{"formula": "cubic ruthenium monosilicide", "sg": "Pm-3m", "case": "He interstitial, under 1 bar of He, if no compound forms", "xc": "r2SCAN+rVV10 on rescaled r2SCAN geometries", "remark": "not checked against measurements", "log10 of the equilibrium concentration of dissolved He in atoms per host atom at 100 °C": -89.6, "log10 of the equilibrium concentration of dissolved He in atoms per host atom at 400 °C": -52.3, "log10 of the equilibrium concentration of dissolved He in atoms per host atom at 800 °C": -35.0}